Calculated properties

According to r2SCAN+rVV10 with HSE06 band edges, the CsCl-type PrCd(100)/cubic NaCl(100) interface, fit 2 (remark: this method failed a lab check: a barrier's change between two metals on one substrate; 4f levels left out) has a barrier height Φ_Bn of 0.744 eV and a barrier height Φ_Bp of 5.94 eV. At the r2SCAN+rVV10 with HSE06 band edges level, Fm-3m MgO(100) on Fm-3m Ba2MgWO6(100) shows a valence-band offset (MgO minus Ba2MgWO6) of 0.494 eV and a conduction-band offset (MgO minus Ba2MgWO6) of 2.90 eV. At the r2SCAN+rVV10 level, scheelite-type HfGeO4(112) with a cubic Mg2Ge(110) overlayer shows an ideal work of separation of 1.90 J/m2, a shortest film–substrate distance of 1.90 Å and an interface dipole potential of -0.859 eV. At the r2SCAN+rVV10 with HSE06 band edges level, cubic KCl(100) on trigonal BaMg2As2(10-11) shows a valence-band offset (KCl minus BaMg2As2) of -4.33 eV and a conduction-band offset (KCl minus BaMg2As2) of 0.688 eV. According to r2SCAN, La3Ir/amorphous ZrO2 (remark: a learned potential made the glass; this method failed a lab check: effective work function on HfO₂) has an effective work function of the metal on the dielectric of 3.58 eV. At the r2SCAN+rVV10 with HSE06 band edges level, the tetragonal TiSb2(110)/hexagonal AlN(11-20) interface (remark: this method failed a lab check: a barrier's change between two metals on one substrate) shows a barrier height Φ_Bn of 2.64 eV and a barrier height Φ_Bp of 3.00 eV. According to r2SCAN+rVV10 with HSE06 band edges, orthorhombic NdGaO3(001) on orthorhombic LaGaO3(100) (remark: 4f levels left out) has a valence-band offset (NdGaO3 minus LaGaO3) of 0.0622 eV and a conduction-band offset (NdGaO3 minus LaGaO3) of 0.233 eV. At the r2SCAN+rVV10 level, P63/m Ti3Se4(10-10) on F-43m BeSe(110) shows a shortest film–substrate distance of 2.21 Å and an interface dipole potential of -0.391 eV. According to r2SCAN+rVV10, hexagonal AlN(11-20) with a cubic CoSi2(110) overlayer has a shortest film–substrate distance of 1.82 Å and an interface dipole potential of 1.29 eV. According to r2SCAN+rVV10, cubic In2O3(110) with a tetragonal ZrAl3(001) overlayer (remark: this method failed a lab check: work of separation) has an ideal work of separation of 2.27 J/m2. According to r2SCAN+rVV10 with HSE06 band edges, monolayer In2Se3-up stacked on monolayer HfSeS (remark: this method failed a lab check: barrier for holes) has a valence-band offset (HfSeS minus In2Se3-up) of 0.750 eV. According to r2SCAN, Ba3SrPb2Ti2O12 (R-3) has a magnetic moment per atom of 0.00 μB/atom. At the r2SCAN+rVV10 level, orthorhombic NbB(111) with an orthorhombic YSi(111) overlayer shows an ideal work of separation of 3.10 J/m2, a shortest film–substrate distance of 2.05 Å and a Φ(YSi) − Φ(NbB) of -0.566 eV. At the r2SCAN+rVV10 level, R-3m Sb(0001) on P-3m1 MgBr2(0001) shows a shortest film–substrate distance of 3.74 Å and an interface dipole potential of 0.181 eV. At the r2SCAN+rVV10 level, layered LiNbO2(0001) with a hexagonal V2AlC(0001) overlayer shows a shortest film–substrate distance of 3.03 Å and an interface dipole potential of 3.26 eV. According to r2SCAN, Zn2Mn3Cr4SbS8 (P31m) has an atomic volume of 17.3 A^3/atom. At the r2SCAN+rVV10 level, PuBr3-type DyCl3(010) with a tetragonal FePt(100) overlayer shows a shortest film–substrate distance of 3.05 Å and an interface dipole potential of 0.229 eV. According to r2SCAN+rVV10, cuprite Cu2O(110) with a cubic ZnS(110) overlayer has an ideal work of separation of 0.883 J/m2, a shortest film–substrate distance of 2.02 Å and an interface dipole potential of 0.250 eV. At the r2SCAN+rVV10 level, marcasite-type NiSb2(101) with a fcc Pt(100) overlayer shows an ideal work of separation of 3.10 J/m2, a shortest film–substrate distance of 2.58 Å and a Φ(Pt) − Φ(NiSb2) of 1.08 eV. According to HSE06 + SOC, the Sn0.125Si0.875/Ge0.0625Si0.9375 interface grown on Si(001) has a conduction-band offset (Ge0.0625Si0.9375 minus Sn0.125Si0.875) of 0.0494 eV, a valence-band offset (Sn0.125Si0.875 minus Ge0.0625Si0.9375) of 0.424 eV, a calculated band gap of Sn0.125Si0.875 of 0.600 eV and a calculated band gap of Ge0.0625Si0.9375 of 1.07 eV. At the r2SCAN+rVV10 level, monolayer Bi2Te2S stacked on monolayer GeH shows an interlayer binding energy of 8.82 meV Å⁻², an interlayer distance of 2.84 Å and an interface dipole energy of -0.00130 eV. According to r2SCAN+rVV10 with HSE06 band edges, monolayer ZrSeS stacked on monolayer PtSSe (remark: this method failed a lab check: barrier for holes) has a valence-band offset (PtSSe minus ZrSeS) of 0.206 eV. According to r2SCAN+rVV10, rhombohedral LaAlO3(01-12) with a TiO2(112) (I41/amd) overlayer has a shortest film–substrate distance of 1.82 Å. According to r2SCAN+rVV10 with HSE06 band edges, rhombohedral YOF(01-12) on trigonal Pr2O3(0001), fit 2 (remark: 4f levels left out) has a valence-band offset (YOF minus Pr2O3) of 0.0316 eV and a conduction-band offset (YOF minus Pr2O3) of 1.50 eV.